{"compound": "C_Ga near the Al2O3/GaN(0001) interface", "system": "at a depth of 5.9 Å in GaN, measured from interface 1 between its Ga face (0001) and Al2O3", "method": "HSE", "remark": "one site in one model; one charge is only metastable; this method missed its lab check", "defect transition level (+1/0) above E_V of GaN [eV]": 3.26, "defect transition level (0/-1) above E_V of GaN [eV]": 3.53}
{"compound": "•N≡Ga3 dangling bond with an added F, near the interface of Al2SiO5 on GaN(0001)", "system": "at a depth of 1.2 Å in GaN, measured from interface 2 between its N face (000-1) and Al2SiO5", "method": "HISS", "remark": "one site in one model; a lower structure may be missing; the passivant doesn't stay bonded at the defect; the defect moves or rebonds away from this site; its depth differs with its charge; the same calculation in HSE06 missed its lab check", "defect transition level (0/-1) above E_V of GaN [eV]": 0.98, "defect transition level (-1/-2) above E_V of GaN [eV]": 2.63}
{"compound": "near-interface V_N, Si3N4 on the polar faces of GaN", "system": "2.2 Å deep in a-Si3N4 on N-face GaN (000-1), interface 2, 3 Si neighbours", "method": "HSE", "remark": "one site in one model; a nearby site is lower; a lower state of another sort isn't counted; its rebonding leaves an atom further out short of a bond; not converged with the cell's size; this method missed its lab check", "defect transition level (+3/+1) above E_V of GaN [eV]": 1.42, "(+3/+1) charge transition level below the CBM of GaN [eV]": 1.79, "trap energy E_T − E_V for the +3/+1 transition, with respect to the a-Si3N4 valence band [eV]": 1.07, "separation between the amorphous Si3N4 conduction-band edge and the +3/+1 trap level, E_C − E_t [eV]": 3.37}